{"formula": "near-interfacial As DB backed by one Al and two Ga in the Al2O3/GaAs(001) heterostructure (As-terminated substrate)", "case": "1.0 Å into the GaAs from interface 2, the lower As-terminated (001) face of GaAs against Al2O3, total charge 0, reaction: As• + H2O → As-OH + H", "xc": "r2SCAN", "remark": "one path at one site in one model; the released atom ends up bonded, not free; an end point may not be fully relaxed; more than one step, with one saddle converged; the products have a lower arrangement; not checked against measurements", "reverse barrier [eV]": 0.03}
{"formula": "cubic indium(III) oxide", "case": "N in an interstitial position (N_i), charge 0, spin 1/2, about C1 symmetry, nucleus: O with 1 N at 1.34 Å and 2 In at 2.07 to 2.34 Å, part of the defect, 1.34 Å from the atom with the most spin", "xc": "HSE06", "isotropic part of the ¹⁷O hyperfine tensor [MHz]": -34.6, "axial component of the ¹⁷O hyperfine tensor, (A∥ − A_iso)/2 [MHz]": -62.4, "¹⁷O quadrupole coupling constant [MHz]": -10.4, "electric field gradient asymmetry parameter": 0.75, "Voronoi spin population of the atom [electrons]": 0.350, "s contribution to the site's PAW-sphere spin magnetisation [electrons]": 0.006}